With DFT (r2SCAN), we obtain for TiSn3S6Se2 (space group C2) (-1.6% (100) biaxial strain) a V/N of 23.4 Å3/atom.